Within HSE06-D3(BJ)//r²SCAN+rVV10, the reaction Ru(C6H6)(chd) → Ru(C6H6)* + chd (with further changes of bonds; Ru(C6H6)(chd) = (benzene)(1,3-cyclohexadiene)ruthenium) on a-SiO₂ (4.1 OH/nm²) (supercell area of 1.45 nm²) (remark: not checked against measurements; one patch of a glass that a learned potential made; the slab has a lower form) is found to have a ΔE_rxn (separated reactants → separated products, surface annealed) of 1.11 eV.
Within r²SCAN+rVV10//rev-vdW-DF2, WOF₃/t-WSi₂(112) (Si-terminated) (remark: the same calculation in rev-vdW-DF2 missed its lab check on binding energies; some starts fell apart, so it may be short-lived) is found to have a Gibbs free energy change on adsorption (harmonic) at 200 °C and 10 Pa of -2.14 eV, a Gibbs free energy change on adsorption (harmonic) at 300 °C and 10 Pa of -1.84 eV and a Gibbs free energy change on adsorption (harmonic) at 400 °C and 10 Pa of -1.54 eV.
the gas-phase reaction Co(MeCp)(chd) + H2 → CoH(chd) + MeCpH (chd: 1,3-cyclohexadiene) was studied in transition-state theory on CCSD(T)//PBE0-D3(BJ) (remark: not checked against measurements; the saddle lies below the separated products; a large T1 diagnostic; the products need a change of spin; oxidative addition wasn't searched), where its log10 of the pseudo-first-order rate coefficient (s⁻¹) at 200 °C under 100 Pa of the co-reactant equals -18.7, its log10 of the pseudo-first-order rate coefficient (s⁻¹) at 300 °C under 100 Pa of the co-reactant equals -14.8 and its log10 of the pseudo-first-order rate coefficient (s⁻¹) at 400 °C under 100 Pa of the co-reactant equals -12.0.
Within PBEsol on r²SCAN+rVV10 geometries, Ti dopant on the Hf site at the 180° (100) domain wall in orthorhombic Pca2_1 Hf₀.₅Zr₀.₅O₂ (with the tetragonal pattern reversed and the polar layers in register, cations ordered in planes that alternate along c, charge 0, defect at (0, 0, 0) of the non-polar parent's cell, one defect per 51 Å² of wall, wall moving with oxygen crossing the cation plane) (remark: not checked against measurements) is found to have a ΔE‡ for motion of the undefected domain wall, same area of wall of 0.116 eV.